First-principles data

one-shot HSE06 on r²SCAN+rVV10 orbitals and geometries predicts that a Pca2_1 ZrO2 (111) slab in vacuum (5 cation layers) (polar axis [001], 46 Å² surface cell with 1 × (N substituted for O on the P+ surface, H⁺ adsorbed on the P− surface)) (remark: not checked against measurements; sensitive to the arrangement of H; the k-mesh can miss a band edge) has a bulk-referenced electron affinity (positive polarization face) of 1.99 eV and a bulk-referenced electron affinity (negative polarization face) of 1.58 eV.

r²SCAN+rVV10 gives a Pca2_1 Hf0.5Zr0.5O2 (001) slab in vacuum (6 cation layers) (Ps along c, interleaved Hf and Zr atomic layers, each surface carrying 2 H2O and the positive one donating 1 H⁺ to the negative one, counts per 26 Å² cell) (remark: not checked against measurements; sensitive to the arrangement of H; the k-mesh can miss a band edge) a bulk-referenced electron affinity (positive polarization face) of 1.44 eV and a bulk-referenced electron affinity (negative polarization face) of 0.89 eV.

r²SCAN+rVV10 gives a Pca2_1 HfO2 (001) slab in vacuum (12 cation layers) (polar c axis, OH⁻ groups added to the positive face and H⁺ ions to the negative face, 1 of each per 26 Å² surface cell) (remark: not checked against measurements; sensitive to the arrangement of H; the k-mesh can miss a band edge) a bulk-referenced electron affinity (positive polarization face) of 2.14 eV and a bulk-referenced electron affinity (negative polarization face) of 1.49 eV.